Simulation summary

Formula & Symmetry & Case & Functional & Remark & Result \\
\hline
monoclinic ZrPtS$_{2}$Se$_{2}$ & Pm & - & r²SCAN+D3(BJ) & - & energy of formation -1.03 eV/atom \\
orthorhombic ordered W$_{0.5}$Mo$_{0.5}$Te$_{2}$ & Pmmn & atomically thin sheet, number of layers: 1 & LDA & - & electron affinity 3.97 eV \\
H$_{3}$Li$_{2}$Rb(11-20) surface & P-3m1 & 8.3 Å thick film & PBE & doubtful: the cells may differ in a second way, such as a distortion that only some of them made, so their differences needn't come from the stated change & surface energy -0.25 J/m2 \\
orthorhombic NaLiH$_{4}$N$_{2}$ (010) & Fdd2 & film 10.5 angstroms in thickness & PBEsol+D3(BJ) & doubtful: it includes the strain energy of another functional's geometry & surface energy 0.41 J/m2 \\